First-principles data

KInSb₄ (Pnma, no. 62) by HSEsol → theoretical direct gap Eg^dir 0.70 eV, theoretical Eg^SOC 0.57 eV, volumetric mass density 5.16 g/cm³, energy above the convex hull of competing phases 0 meV/atom
LiPtSb (P63/mmc) by r²SCAN → incompressibility 102 GPa
Rb₂CdGeS₄ (Pca2₁, no. 29) by r2SCAN+rVV10 → incompressibility 28 GPa
ordered Hg₀.₇₅Zn₀.₂₅S(110) slab (I-42m, no. 121) by r²SCAN → surface formation energy 0.31 J m-2